{"compound": "isolated system of one neutral hydrogen atom and one neutral iridium atom", "system": "lowest electronic state found, relative to the separated-atom limit", "method": "scalar-relativistic ωB97M-V", "remark": "not checked against measurements", "interaction energy (0.3 Å apart) [eV]": 513.0, "interaction energy (0.35 Å apart) [eV]": 353.0, "interaction energy (0.4 Å apart) [eV]": 249.9}
{"compound": "isolated system of one neutral nickel atom and one neutral tellurium atom", "system": "lowest electronic state found, relative to the separated-atom limit", "method": "scalar-relativistic CCSD(T)", "remark": "not checked against measurements; less sure, as one determinant describes the pair poorly", "interaction energy (1.8 Å apart) [eV]": 0.787, "interaction energy (2 Å apart) [eV]": -1.844, "interaction energy (2.2 Å apart) [eV]": -2.691}
{"compound": "isolated system of one neutral rubidium atom and one neutral technetium atom", "system": "lowest electronic state found, relative to the separated-atom limit", "method": "scalar-relativistic CCSD(T)", "remark": "not checked against measurements", "interaction energy (1.6 Å apart) [eV]": 15.52, "interaction energy (1.8 Å apart) [eV]": 6.656, "interaction energy (2 Å apart) [eV]": 3.102, "interaction energy (2.2 Å apart) [eV]": 1.660}
{"compound": "an isolated pair of neutral Al and Hg atoms", "system": "lowest electronic state found, relative to the separate atoms", "method": "scalar-relativistic LDA", "remark": "not checked against measurements", "interaction energy (2 Å apart) [eV]": 1.013, "interaction energy (2.2 Å apart) [eV]": -0.153, "interaction energy (2.4 Å apart) [eV]": -0.591, "interaction energy (2.6 Å apart) [eV]": -0.692}
{"compound": "isolated system of one neutral boron atom and one neutral technetium atom", "system": "lowest electronic state found, relative to the separated-atom limit", "method": "scalar-relativistic MP2", "remark": "not checked against measurements", "interaction energy (1.5 Å apart) [eV]": -3.058}
{"compound": "isolated system of one neutral rubidium atom and one neutral strontium atom", "system": "lowest electronic state found, relative to the separated-atom limit", "method": "scalar-relativistic PBE0", "remark": "not checked against measurements", "interaction energy (3.5 Å apart) [eV]": 0.297, "interaction energy (3.75 Å apart) [eV]": 0.055, "interaction energy (4 Å apart) [eV]": -0.088}
{"compound": "isolated system of one neutral arsenic atom and one neutral krypton atom", "system": "lowest electronic state found, relative to the separated-atom limit", "method": "scalar-relativistic LDA", "remark": "not checked against measurements", "interaction energy (2.2 Å apart) [eV]": 1.560, "interaction energy (2.4 Å apart) [eV]": 1.078, "interaction energy (2.6 Å apart) [eV]": 0.623, "interaction energy (2.8 Å apart) [eV]": 0.255, "interaction energy (3 Å apart) [eV]": 0.071, "interaction energy (3.25 Å apart) [eV]": -0.027}
{"compound": "isolated system of one neutral arsenic atom and one neutral lanthanum atom", "system": "lowest electronic state found, relative to the separated-atom limit", "method": "scalar-relativistic r2SCAN", "remark": "not checked against measurements; r2SCAN's free La atom has a configuration that isn't the lowest in CCSD(T)", "interaction energy (1.1 Å apart) [eV]": 142.9, "interaction energy (1.2 Å apart) [eV]": 96.55, "interaction energy (1.3 Å apart) [eV]": 65.04, "interaction energy (1.4 Å apart) [eV]": 43.14, "interaction energy (1.5 Å apart) [eV]": 28.14, "interaction energy (1.6 Å apart) [eV]": 17.80}
{"compound": "isolated system of one neutral sulfur atom and one neutral scandium atom", "system": "lowest electronic state found, relative to the separated-atom limit", "method": "scalar-relativistic PBE0", "remark": "not checked against measurements", "interaction energy (1.6 Å apart) [eV]": 1.508, "interaction energy (1.8 Å apart) [eV]": -3.115, "interaction energy (2 Å apart) [eV]": -4.783}
{"compound": "isolated system of one neutral boron atom and one neutral iodine atom", "system": "lowest electronic state found, relative to the separated-atom limit", "method": "scalar-relativistic PBE0", "remark": "not checked against measurements", "interaction energy (1.8 Å apart) [eV]": -2.613, "interaction energy (2 Å apart) [eV]": -3.622}
{"compound": "an isolated pair of neutral Cl and Mo atoms", "system": "lowest electronic state found, relative to the separate atoms", "method": "scalar-relativistic LDA", "remark": "not checked against measurements", "interaction energy (2 Å apart) [eV]": -3.991}
{"compound": "an isolated pair of neutral Pt and Bi atoms", "system": "lowest electronic state found, relative to the separate atoms", "method": "scalar-relativistic LDA", "remark": "not checked against measurements", "interaction energy (1 Å apart) [eV]": 392.6, "interaction energy (1.1 Å apart) [eV]": 250.3}
{"compound": "isolated system of one neutral hafnium atom and one neutral osmium atom", "system": "lowest electronic state found, relative to the separated-atom limit", "method": "scalar-relativistic PBE0", "remark": "not checked against measurements; lacks spin-orbit coupling, which matters here", "interaction energy (1.1 Å apart) [eV]": 156.0, "interaction energy (1.2 Å apart) [eV]": 92.07, "interaction energy (1.3 Å apart) [eV]": 53.10, "interaction energy (1.4 Å apart) [eV]": 29.17, "interaction energy (1.5 Å apart) [eV]": 14.55, "interaction energy (1.6 Å apart) [eV]": 5.724}
{"compound": "isolated system of one neutral arsenic atom and one neutral zirconium atom", "system": "lowest electronic state found, relative to the separated-atom limit", "method": "scalar-relativistic Hartree-Fock", "remark": "not checked against measurements", "interaction energy (0.7 Å apart) [eV]": 635.7, "interaction energy (0.8 Å apart) [eV]": 388.0, "interaction energy (0.9 Å apart) [eV]": 249.6, "interaction energy (1 Å apart) [eV]": 164.7, "interaction energy (1.1 Å apart) [eV]": 109.3, "interaction energy (1.2 Å apart) [eV]": 72.77}
{"compound": "isolated system of one neutral thallium atom and one neutral bismuth atom", "system": "lowest electronic state found, relative to the separated-atom limit", "method": "scalar-relativistic ωB97M-V", "remark": "not checked against measurements; lacks spin-orbit coupling, which matters here", "interaction energy (2 Å apart) [eV]": 5.314, "interaction energy (2.2 Å apart) [eV]": 1.697, "interaction energy (2.4 Å apart) [eV]": -0.172, "interaction energy (2.6 Å apart) [eV]": -0.937}
{"compound": "isolated system of one neutral xenon atom and one neutral cesium atom", "system": "lowest electronic state found, relative to the separated-atom limit", "method": "scalar-relativistic ωB97M-V", "remark": "not checked against measurements", "interaction energy (1.4 Å apart) [eV]": 96.30, "interaction energy (1.5 Å apart) [eV]": 71.77, "interaction energy (1.6 Å apart) [eV]": 54.43, "interaction energy (1.8 Å apart) [eV]": 30.67, "interaction energy (2 Å apart) [eV]": 17.23, "interaction energy (2.2 Å apart) [eV]": 9.713}